At the HSE06 on r²SCAN geometries level, an In atom (bonded to 6 O at 2.08 to 2.36 Å) in a-InGaZnO (In:Ga:Zn = 2:2:1) (no defects, quench #3) (remark: such values missed their lab check, which had only other elements; a learned potential made the glass) shows a quadrupole coupling constant C_Q of ¹¹⁵In of 171 MHz. According to r²SCAN+rVV10//rev-vdW-DF2, Mo(CH3C(CH2)(CH3)N)((CH3)3CN)(N(CH3)2)2 adsorbed on Si-terminated hexagonal MoSi2(10-11) (remark: the same calculation in rev-vdW-DF2 missed its lab check; some starts fell apart, so it may be short-lived) has a formation energy ΔEf with respect to solid molybdenum and gaseous CH4, NH3 and H2 of 8.96 eV. At the r²SCAN+rVV10 level, wurtzite AlN with B on 8.33% of the cation sites and Lu on 8.33% of the cation sites (stress-free, one quasi-random Al40B4Lu4N48 cell) (remark: this method missed its lab check) shows a kt² of 7.4 %. According to LAK ΔSCF on r²SCAN geometries, an O atom (of a hydroxyl; neighbours Zn at 2.06 Å (which has 4 O), In at 2.24 Å (6 O), In at 2.30 Å (6 O); H at 0.972 Å; 0.97 Å from the defect) at interstitial H (charge -1; as a hydroxyl; nearest metals Zn at 2.5 Å, In at 2.6 Å, In at 2.7 Å, In at 3.4 Å and In at 3.6 Å) in a-InGaZnO (In:Ga:Zn = 10:1:1) (remark: a learned potential made the glass; it may ionize in a larger cell; metals trap two of the electrons, and in HSE06 such forms are almost never as stable as charge +1; includes a lasting rearrangement of the glass; without the cell's charged background, about 0.2 eV higher per unit of positive charge) has an O 1s core-level binding energy shift relative to the O average in the defect-free film of 2.29 eV. At the HSE06 (relaxed in HSE06) level, an interstitial O2 molecule in 4:2:3 amorphous In-Ga-Zn oxide (ratio In:Ga:Zn) (at a site beside a void where it rests at charge 0 as a triplet O2 molecule, with O bonded to Zn at 2.35 Å, and O bonded to Zn at 2.41 Å, Fermi level at the conduction band minimum, against O2 gas) (remark: a learned potential made the glass; not checked against measurements, and a related check on crystals missed; without dispersion; one site in one model) shows an E_form, charge state 0 of 1.48 eV, an E_form, charge state -1 of 1.01 eV and an E_form, charge state -2 of 1.22 eV. According to TASK, oxygen vacancy near the a-SiO2/a-InGaZnO4 interface (1.6 Å deep in the a-SiO2 layer measured from interface 1, bonded to 2 Si and 1 Zn) (remark: one site in one model; a nearby site is lower; a lower state of another sort isn't counted; the same calculation in HSE06 missed its lab check) has an effective Hubbard correlation energy U of the defect at charge +1 of -3.12 eV. According to RPBE//r²SCAN+rVV10, the etch step *Al + *OH + HCl(g) → *Al-Cl + H2O(g) (HCl turning OH into H2O) on amorphous Al2O3 with 7.2 OH per nm² (1.11 nm² cell) (remark: not checked against measurements; a higher saddle may lie on the way; one patch of a glass that a learned potential made; the saddle covers only a later part of the step; the surface is metastable, as it has a lower form) has a transition-state energy relative to the initial state of the path of 0.35 eV, a ΔETS (relative to the separated reactants) of -0.06 eV and an overall activation energy with desorption included, taken as the largest climb from any state to a later one of 0.35 eV. At the DFT-r2SCAN level, an O atom (bonded to 3 In; 3.40 Å from the defect) at an O vacancy holding one H (charge -1; as H on metal; the missing O was bonded to 3 In; nearest metals In at 1.4 Å, In at 1.9 Å, In at 2.3 Å, In at 3.1 Å and In at 3.8 Å) in In2O3 in the amorphous phase (remark: not checked against measurements; a learned potential made the glass; metals trap two of the electrons, and in HSE06 such forms are almost never as stable as charge +1; without the cell's charged background, about 0.2 eV higher per unit of positive charge; with the core hole its sign may differ) shows an initial-state contribution to the O 1s binding energy shift from the average over O atoms in the defect-free film of -0.19 eV and an initial-state chemical shift of the O 1s XPS binding energy from the same atom's defect-free value of -0.09 eV. At the ωB97M-V//ωB97X-D3(BJ) level, the gas-phase dissociation ZnO⁺ → Zn⁺ + O (remark: not checked against measurements) shows a ΔE of dissociation at 0 K of 1.68 eV. According to LAK ΔSCF on r²SCAN geometries, an O atom (of a hydroxyl; neighbours Zn at 1.96 Å (which has 3 O), Zn at 1.96 Å (4 O), In at 2.44 Å (6 O); H at 0.997 Å; 1.0 Å from the defect) at an O vacancy holding two H (charge +2; as one H on metal and a hydroxyl; the missing O was bonded to 1 In and 3 Zn; nearest metals Zn at 2.0 Å, Zn at 2.0 Å, In at 2.1 Å, Zn at 2.4 Å and Zn at 3.6 Å) in a-InGaZnO (In:Ga:Zn = 1:1:2) (remark: a learned potential made the glass; without the cell's charged background, about 0.2 eV higher per unit of positive charge) has an O 1s core-level binding energy shift relative to the O average in the defect-free film of 2.07 eV. According to transition-state theory with Eckart tunneling on PW6B95-D3(BJ)//ωB97X-D3(BJ), the abstraction BBr3(g) + CH3(g) → BBr2(g) + CH3Br(g) has a log₁₀[k∞(100 °C)/(cm³ molec⁻¹ s⁻¹)] of -26.9, a log₁₀[k∞(200 °C)/(cm³ molec⁻¹ s⁻¹)] of -23.9, a log₁₀[k∞(300 °C)/(cm³ molec⁻¹ s⁻¹)] of -22.0 and a log₁₀[k∞(400 °C)/(cm³ molec⁻¹ s⁻¹)] of -20.6. According to one-shot HSE06 on r²SCAN+rVV10 orbitals and geometries, an isolated slab with 2 metal-atom layers built from bulk non-polar Pbcn HfO2 in the (010) orientation (bare slab, Miller indices for a 4.9 × 5.7 × 5.2 Å cell) (remark: this method missed its lab check; the k-mesh can miss a band edge) has an ionization energy (IE) from the bulk VBM to the mean vacuum level of the two faces of 8.62 eV. According to r²SCAN+rVV10, a C atom (in a molecule with no bond to the surface; bonded to 3 C) of intact adsorbed benzaldehyde on amorphous SiO2 with a surface Si-CH3 density of 4.1 nm⁻² (surface coverage 0.69 nm⁻²) (remark: one small patch, and a learned potential made the glass; at best metastable, as a reacted form is lower) has a shortest C–C bond length of 1.39 angstrom, a maximum C–C bond length of 1.47 angstrom and a height relative to the topmost heavy atom of the surface before adsorption of -1.4 angstrom. At the r²SCAN+rVV10 level, an unsupported 8-cation-layer Hf0.5Zr0.5O2 (112) slab cleaved from the tetragonal P42/nmc phase (planes indexed in a 3.6 × 3.6 × 5.2 Å lattice, alternating hafnium and zirconium planes, oxygen adatoms bound as peroxide at 1 per 37 Å² on each face) (remark: not checked against measurements) shows a separation of cation layers 1 and 2 (layer 1 outermost, mean of the two faces) of 1.556 angstrom, a separation of cation layers 2 and 3 (layer 1 outermost, mean of the two faces) of 1.918 angstrom, a separation of cation layers 3 and 4 (layer 1 outermost, mean of the two faces) of 1.867 angstrom and a separation of cation layers 4 and 5 (layer 1 outermost, mean of the two faces) of 1.743 angstrom. At the CCSD(T)//PBE0-D3(BJ) level, the gas-phase reaction WCl3 → WCl2 + Cl (remark: a ground state's spin is unsure) shows a reaction enthalpy for bond cleavage at 298 K of 420.5 kJ/mol. At the rev-vdW-DF2//r²SCAN+rVV10 level, the reaction C6H6N* + H2 → aniline + H* at a full inhibitor layer of aniline (bound by aniline + OH* → C6H6N* + H2O; 3.6 per nm²) on wurtzite CoO(0001) with 5.7 bridging OH per nm² (a model of native cobalt oxide) (simulation cell cross-section 1.40 nm²) (remark: r2SCAN+rVV10 missed its lab check on layers' densities and losses; the reference surface relaxed to a lower form; the surface rearranged as it relaxed; this method nearly closes the oxide's gap) shows a saddle-point energy relative to the isolated reactants of 0.37 eV, a reaction energy from the separated reactants to the adsorbed products of -0.08 eV, a ΔE_rxn (separated reactants → separated products) of 0.55 eV and a gaseous product desorption energy of 0.63 eV. According to DD-PBE0 on HSE06 geometries, Cl on C's site next to interstitial O in 4H-SiC in P63mc (4H polytype, charge 0, spin 1/2, on the quasi-cubic site of C, about Cs symmetry, nucleus: Si with 4 C at 1.87 to 1.89 Å, 4.83 Å from the atom with the most spin, mean of 2 alike) has a ∫(ρ↑ − ρ↓) dV over the atom's Voronoi cell of 0.009 electrons. At the r²SCAN+rVV10 level, one HCl molecule in amorphous organosilicate dielectric (SiCOH) with a CH2 bridge fraction of 0.25 (model composition Si32C16O48H32) (saddle point at a single cell's diffusion bottleneck, whose center is 2.03 Å from the closest atom of the guest-free glass, closest contact d(H–O) = 1.89 Å) (remark: the glass is a bond-switching model; what the saddle joins is unconfirmed; the barrier is only a lower bound for its path) shows a total Bader charge of the molecule of -0.02 e, a molecular bond distance d_mol of 1.294 angstrom, a Δr_max of the host atoms of 0.62 angstrom and a glass deformation energy E_def of 0.18 eV. According to DLPNO-CCSD(T)/CBS//B3LYP-D4 plus ωB97M-V/SMD solvation, the H3O⁺-assisted cleavage of the Si–N bond of Si(NH2)2F-NH2 (a Si3N4 model cluster) by HF in water (reactants plus 3 explicit H2O, preformed etchant complex conc. 1 M, associative mechanism) (remark: this method missed its lab check) has a free energy of the adduct INT4 relative to the isolated reactants at 25 °C of -118.0 kJ/mol, a free energy at 25 °C of the third activated complex (3 hydrogen transfers) with the separated reactants taken as zero of -99.5 kJ/mol, a free energy of intermediate 5 (adduct) at 25 °C with respect to the separated reactants of -188.0 kJ/mol, a Gibbs free energy of the fourth transition state (Si-N bond cleavage) relative to the separated reactants at 25 °C of -136.6 kJ/mol and a free energy of the product complex with respect to the isolated reactants at 25 °C of -202.5 kJ/mol. According to harmonic transition-state theory on r²SCAN+rVV10//rev-vdW-DF2, the reaction AlBr3* → AlBr2* + Br* on Al-terminated Al3Ti(110) (remark: the same calculation in rev-vdW-DF2 missed its lab check on barriers) has a log10 of the forward rate constant in s⁻¹ at 200 °C of 11.3, a log10 of the forward rate constant in s⁻¹ at 300 °C of 11.5, a log10 of the forward rate constant in s⁻¹ at 400 °C of 11.7, a log10 of the reverse reaction rate per site in s⁻¹ at unit coverages and 300 °C of 11.8 and a log10 of the reactive sticking coefficient at 300 °C of 0.0. At the r²SCAN-D4//ωB97X-D3(BJ) level, the gas-phase dissociative ionization e⁻ + InMe2(iPr) → InMe2 + iPr⁺ + 2 e⁻ (remark: not checked against measurements) shows a 0 K thermochemical limit for the reaction of 9.38 eV. At the DFT-r2SCAN level, an O atom (of a hydroxyl; neighbours Zn at 1.90 Å (which has 4 O), In at 2.42 Å (5 O); H at 0.965 Å; 0.97 Å from the defect) at interstitial H (charge -1; as a hydroxyl; nearest metals Zn at 2.5 Å, In at 2.9 Å, Ga at 3.3 Å, Ga at 3.4 Å and Zn at 3.6 Å) in InGaZnO4 (amorphous, low density, 4.75 g/cm³) (remark: not checked against measurements; a learned potential made the glass; it may ionize in a larger cell; metals trap two of the electrons, and in HSE06 such forms are almost never as stable as charge +1; without the cell's charged background, about 0.2 eV higher per unit of positive charge; with the core hole its sign may differ) shows an initial-state contribution to the O 1s binding energy shift from the average over O atoms in the defect-free film of -0.28 eV and an initial-state chemical shift of the O 1s XPS binding energy from the same atom's defect-free value of -0.18 eV. At the PBE0-D3(BJ)//ωB97X-D3(BJ) level, the encounter complex in the gas-phase silyl-transfer reaction between CuI and SiH4 yielding Cu(SiH3) and HI (singlet state) (remark: not checked against measurements) shows a relative enthalpy ΔH at 298 K (isolated reactants taken as zero) of -82.4 kJ/mol. According to harmonic transition-state theory on RPBE//rev-vdW-DF2, the reaction H2O* + O* → 2 OH* on Si-terminated tetragonal WSi2(112) (remark: the surface itself rearranges) has a log10 of the reverse reaction rate per site in s⁻¹ at unit coverages and 300 °C of -0.8. According to r²SCAN+rVV10, a shorted capacitor of tetragonal (P4mm) BaTiO3 (001) between Ni-ended NiAl(001) electrodes (17 cation planes thick, ending in BaO, CsCl-type NiAl strained to fit the film, abrupt single-domain model, planes counted from the interface that the polarization points away from) (remark: not checked against measurements) has an average cation Bader charge in cation layer 7 of 1.56 e, an average cation Bader charge in cation layer 8 of 2.29 e, an average cation Bader charge in cation layer 9 of 1.56 e, an average cation Bader charge in cation layer 10 of 2.29 e, an average cation Bader charge in cation layer 11 of 1.56 e and an average cation Bader charge in cation layer 12 of 2.29 e. According to r²SCAN+rVV10, a neutral Ge atom on Si's site in H-covered Si(001)-2×1, strained by −1.5% in its plane (periodic surface cell, 2.29 nm²) has a mean distance from germanium in the sixth atomic layer to its bonded host neighbours of 2.37 angstrom and a mean length of the Ge atom's bonds to the host (in the ninth atomic layer) of 2.37 Å. At the harmonic transition-state theory on optB88-vdW//rev-vdW-DF2 level, SiFN(CH3)2(ads) → SiN(CH3)2(ads) + F(ads) on NiSi(111) with mixed Ni/Si termination (remark: the same calculation in rev-vdW-DF2 missed its lab check on barriers) shows a log10 of the reverse reaction rate per site in s⁻¹ at unit coverages and 300 °C of 4.2. According to DFT-r2SCAN, bcc Mo Σ5 (310)[001] symmetrical tilt grain boundary with Ge impurity (solute coverage of one atom per 0.78 nm²) (remark: not checked against measurements) has a solute segregation energy at the fracture surface, lowest-energy site of both surfaces, relative to a substitutional site in bulk Mo (negative means attraction to the surface) of -2.22 eV. At the DFT-r2SCAN level, an O atom (bonded to 3 In and 1 Zn; 3.91 Å from the defect) at interstitial H (charge -1; as a hydroxyl; nearest metals Zn at 2.3 Å, Zn at 2.3 Å, In at 2.5 Å, Zn at 2.6 Å and Zn at 2.6 Å) in In-Zn-O in the amorphous phase (In:Zn at. ratio 1:5) (remark: not checked against measurements; a learned potential made the glass; it may ionize in a larger cell; metals trap two of the electrons, and in HSE06 such forms are almost never as stable as charge +1; includes a lasting rearrangement of the glass; without the cell's charged background, about 0.2 eV higher per unit of positive charge; with the core hole its sign may differ) shows an initial-state contribution to the O 1s binding energy shift from the average over O atoms in the defect-free film of -0.02 eV and an initial-state chemical shift of the O 1s XPS binding energy from the same atom's defect-free value of -0.02 eV. At the PBE0-D3(BJ)//ωB97X-D3(BJ) level, the gas-phase ligand exchange Cu(Me-amd) + BH3 → CuH + BH2N(C(CH3)(NCH3))(CH3) (Me-amd: N,N'-dimethylacetamidinate) (remark: not checked against measurements) shows a 298 K enthalpy of the transition structure for elementary step 2 of 2 on the singlet PES relative to infinitely separated reactants of -240.5 kJ/mol. At the ωB97M-V/SMD//B3LYP-D4 level, the aqueous oxidation of the Si-H bond of Si(BH3⁻)(SiH3)(OH)-H (a cluster model of silicon with boron) by peracetic acid (3 further explicit waters, etchant at 1 mol/L, one-step oxidation) (remark: this method missed its lab check; the change with temperature is unreliable; B3LYP-D4 and ωB97M-V disagree, so the saddle may be misplaced) shows an overall free-energy barrier ΔG‡ (80 °C, largest climb from the reactants or any earlier minimum) of 114.5 kJ/mol and a log10 of the pseudo-first-order Eyring rate constant per bond in s⁻¹ at 80 °C and 1 mol/L etchant of -4.1. At the CCSD(T)//PBE0-D3(BJ) level, the gas-phase reaction BH2(vinyl) → BH2 + vinyl (remark: not checked against measurements) shows a reaction enthalpy for bond cleavage at 298 K of 485.5 kJ/mol.